Simulation summary

With hybrid DFT (HSE06), we obtain for Tl2GeTeO6 in No. 146 a calculated monolayer bandgap E_g of 4.21 eV.

Calculations on Cu_i diffusion in zincblende ZnS (q=+1) with DFT (r2SCAN) (remark: this method missed its lab check) yield a migration energy for three-dimensional diffusion of 0.49 eV.

With DFT (r2SCAN), we obtain for selenium dissolved at low concentration in Cu7Mn in No. 225 (remark: it replaces Mn; with a chemical potential of -0.18 eV for the replaced atom) an enthalpy of solution from the pure element of 0.17 eV.

Calculations on O substituting for Te in BaTe3 in No. 113 (crystallographic site 4e at (0.2, 0.7, 0.5), synthesis conditions most favoring the defect) with r2SCAN+rVV10 with HSE06 band edges (remark: further charges may be stable) yield a formation energy (E_F = E_g/2) of 1.45 eV.

With DFT (r2SCAN), we obtain for P migration by the vacancy mechanism in SiC (3C, on Si's site, paired with a vacancy of Si, charge 0, unpaired electrons: 1) (remark: this method missed its lab check) a migration energy for three-dimensional diffusion of 4.47 eV.

Calculations on Al substituting for Mg in alpha-Mg2SiO4 (direct coordinates 0.22 0.25 0.49, Wyckoff symbol 4c) with r2SCAN with HSE06 band edges yield an ε(+1/0) − E_v of 6.58 eV and an E_c − ε(+1/0) of 0.12 eV.

Calculations on a ZnCs2Cl4(100) slab in No. 62 (top layer Cl, then Cs) with r2SCAN+rVV10 yield a surface energy of 0.26 J m-2.

With hybrid DFT (HSE06), we obtain for the complex formed by Te substituting for Sb and a H interstitial in GaSb-I (remark: the host may rearrange around Te_Sb–H_i(0); shallow levels aren't counted) a most favorable charge state for all E_F from VBM to CBM of 0 e.

Calculations on a neutral missing O atom in Nb7TaLi8O24 in No. 146 (Wyck. 9b, frac. coords. 0.02 0.17 0.22, O-rich environment) with DFT (r2SCAN) yield a defect formation enthalpy ΔH_f of 6.32 eV.

With r2SCAN+rVV10 with HSE06 band edges, we obtain for a Mg-on-Al antisite defect in Al2MgS4 in No. 166 (remark: further charges may be stable) a N_unpaired (q = 0) of 1 and a N_unpaired (q = -1) of 0.00.

With r2SCAN+rVV10 with HSE06 band edges, we obtain for Li substituting for Zn in ZnCd2Se3 in No. 44 (remark: further charges may be stable) a N_unpaired (q = 0) of 1 and a N_unpaired (q = -1) of 0.00.

With r2SCAN+rVV10, we obtain for a ZrSeS2(102) slab in No. 11 (top layer half a plane of S, then half a plane of S, Zr, half a plane of S, Se, Se, half a plane of S and Zr) a half the trace of the surface stress tensor (tensile positive) of 0.3 N/m.